First-principles data

r2SCAN predicts that the (010) surface of SnRh2As (P21/c, No. 14) has a surface energy of 1.25 J/m2. r2SCAN predicts that the (10-10) surface of Nb4Ru (R-3m) has a surface energy of 2.69 J/m2. r2SCAN+rVV10 gives the (001) surface of PtNa2S2 (Cmc21, No. 36) a surface energy of 0.39 J/m2. r2SCAN predicts that the (103) surface of Fe2LaGe2 (I4/mmm, No. 139) has a surface energy of 1.07 J/m2. r2SCAN gives the (20-1) surface of Nb2Ta3Ge4 (P21/c, No. 14) a surface energy of 1.71 J/m2. r2SCAN+rVV10 gives the (0001) surface of InSiTe3 (P-31m, No. 162) a surface energy of 0.14 J/m2. r2SCAN predicts that the (001) surface of Ni7Hf2 (C2/m, No. 12) (non-spin-polarized) has a surface energy of 2.48 J/m2. r2SCAN gives the (100) surface of Ta2HfSi6 (C222, No. 21) a surface energy of 2.13 J/m2.